| Formula | System | Theory | Remark | Kinetic energy of the projectile (at 39.9 fs) [eV] | Kinetic energy of the projectile (at 41.8 fs) [eV] | Kinetic energy of the projectile (at 166.4 fs) [eV] | Kinetic energy of the projectile (at 291.8 fs) [eV] | Kinetic energy of the projectile (at 417.2 fs) [eV] | Kinetic energy of the projectile (at 542.6 fs) [eV] |
|---|---|---|---|---|---|---|---|---|---|
| dimerized Si(100) (2×1) with a single H chemisorbed on every dimer atom | one impact of a neutral 25 eV Ar atom, incident along the normal, aimed at a point 0.1 Å from the middle of the widest gap between the top atoms, on a line that passes 1.91 Å from Si 1.2 Å below the top and 0.15 Å from Si 2.5 Å below the top, slab at 0 K, depths below the host's highest atom, negative above it | r²SCAN molecular dynamics | one trajectory, not a mean | 6.29 | 3.87 | 0.07 | 0.12 | 0.01 | 0.01 |